Simulation summary

Formula; System; Theory; Remark; Core-level Sb 3d5/2 binding energy (from the vacuum level, calibrated to one measured line) [eV]
clean GaSb(110) surface; "surface Sb atom (bonded to 3 Ga; level with the surface's top heavy atom; one of 6 alike)"; PBEsol ΔSCF on r2SCAN+rVV10 geometries; "its calibration, in a metal, may not carry over; less sure, as electrons probably drifted into a level that the hole pulls down"; 532.28